Calculated properties

[r²SCAN] (010) Ga2Sn2S5 surface (space group Pna21): surface energy per unit area = 0.35 J m⁻²
[r2SCAN+U] BaCu3Si4O12 (space group C2/m): mean atomic volume = 11.8 Å^3/atom
[r²SCAN] PbZrO3 (space group R-3): electronic dielectric permittivity εel (r2SCAN meta-GGA) = 4.52 [observed: PbZrO3 (Pbam): electronic permittivity = 4.8]
[r²SCAN] Li2GdSiN3 (space group C2/m), (11-1) surface: VBM depth below vacuum = 2.25 eV
[r2SCAN+rVV10] CdIn2Se3S (space group R-3m): incompressibility = 66 GPa
[r²SCAN] (001) Pd5AgAu3In surface (space group P4/nmm): surface energy per unit area = 1.09 J m⁻²
[r²SCAN] (111) Mg9Ni7Sn8 surface (space group F-43m), nonmagnetic calculation: surface energy per unit area = 0.89 J m⁻²
[r2SCAN+rVV10] (0001) HgSb2 surface (space group P-3m1): work function = 4.20 eV
[r²SCAN] (001) Cs4La7Th5Ge10Se14 surface (space group P1): surface energy per unit area = 0.21 J m⁻²
[derived from HSE06, and from the study of doping limits (r2SCAN+rVV10, against HSE06's band edges)] LiMg3InTe5 (space group P1): separation of the n-type and p-type Fermi-level pinning energies = 0.87 eV
[r²SCAN] YTaN2 (space group P63/mmc): mean atomic volume = 12.1 Å^3/atom
[r²SCAN] UReB4 (space group P-3m1) (remark: the magnetic order is undecided): magnetization M = 0.00 μB/atom